| Compound | Symmetry | Case | Theory | Remark | Result |
|---|---|---|---|---|---|
| tetragonal Au8Al | I4/mmm, tetragonal | - | DFT (LDA) | doubtful: it includes the strain energy of another functional's geometry | enthalpy of formation -0.12 eV atom⁻¹ |
| Zr4InC2S | P-6m2 | neutral C interstitial, 32-atom cell, from the pure elements | DFT-HSE06 | doubtful: it includes the strain energy of another functional's geometry | E_form 2.85 eV |
| Y2FeC2 | C2/m | - | DFT-r2SCAN | doubtful | incompressibility 104 GPa |
| cubic perovskite cesium manganese trichloride | - | neutral hydrogen interstitial defect, 30-atom cell, chemical potentials of the pure elements | DFT-HSE06 | doubtful: it includes the strain energy of another functional's geometry | E_form 2.36 eV |
| trigonal mercury polonide | P3121, trigonal | - | DFT-r2SCAN | - | theoretical E_g (direct) 0.608 eV |
| hexagonal LuNbN2 | P63/mmc, hexagonal | neutral missing lutetium atom, 32-atom cell, chemical potentials of the pure elements | PET-MAD-S 1.6 (machine-learned potential) | - | E_form 4.48 eV |
| hexagonal Pt3Ni | P-6m2, hexagonal | neutral nickel-on-platinum antisite defect (next to 12 Pt), periodic cell with 36 atoms | HISS | - | DOS within ~0.4 eV of E_F 0.416 states/eV per atom; spin polarisation of the electronic states near the Fermi level -15.10 %; net spin magnetization integrated over the cell 20.13 μB; maximum spin magnetic moment on a single atom 1.430 μB |
| Ba6Pd2Zn | P-31m | (11-20) surface, 15.7 Å film | DFT-HSE06 | - | work function 2.25 eV |